Simulation summary

compound  symmetry  system  functional  result
Rb5Br2Cl3  C2/m  -  r²SCAN+rVV10 shifted to the HSE06 gap  static refractive index n(0) 1.57; ε$_{inf}$ 2.45; n at 589 nm 1.59; long-wavelength birefringence 0.009; refractive-index anisotropy at 589 nm 0.009; ν$_{d}$ 43
monoclinic La$_{6}$Ru$_{2}$N  P2$_{1}$/c, #14  Mössbauer signal from 99Ru nuclei  DFT (r2SCAN)  δ(Ru) relative to metallic Ru 0.12 mm/s; quadrupolar coupling constant at the Ru nucleus 0.96 mm/s; principal component of the electric field gradient at the ruthenium site 12.4 ×10²¹ V/m²; quadrupole asymmetry parameter for ruthenium 0.48
orthorhombic C$_{3}$H$_{7}$MnNO$_{6}$  Pna2$_{1}$, #33  -  r²SCAN+U+rVV10  2p-projected electron count per N site in the occupied bands 4.2; DOS-weighted average of E − E$_{VBM}$ over occupied N 2p states -8.27 eV; 1s-projected electron count per H site in the occupied bands 0.6; DOS-weighted average of E − E$_{VBM}$ over occupied H 1s states -7.54 eV; 3d-projected electron count per Mn site in the occupied bands 5.2; DOS-weighted average of E − E$_{VBM}$ over occupied Mn 3d states -2.02 eV
triclinic Ti$_{3}$Te$_{5}$  P$\bar{1}$, #2  -  r²SCAN+rVV10  3d-projected electron count per Ti site in the occupied bands 2.9; Ti 3d-band center vs. E$_{F}$ (occupied states) -2.26 eV; 5s-projected electron count per Te site in the occupied bands 1.8; Te 5s-band center vs. E$_{F}$ (occupied states) -11.54 eV; 5p-projected electron count per Te site in the occupied bands 4.4; Te 5p-band center vs. E$_{F}$ (occupied states) -3.19 eV